rev-vdW-DF2//r2SCAN+rVV10 run on β-Si3N4(0001) with respective NH2 and NH surface densities of 6.0 and 6.0 nm⁻², reaction N-H* + N-Zr(C5H5)(NMe2)2* → (N)2Zr(C5H5)(NMe2)* + HNMe2 (later ligand exchange; following N-H* + ZrCp(NMe2)3 → N-Zr(C5H5)(NMe2)2* + HNMe2; the grafted Zr is bonded to one NH of the surface), A_cell = 1.50 nm² (remark: r2SCAN+rVV10 missed its lab check on barriers; may be largely strain) finished: activation barrier = 0.75 eV, reverse barrier (from the adsorbed products) = 0.85 eV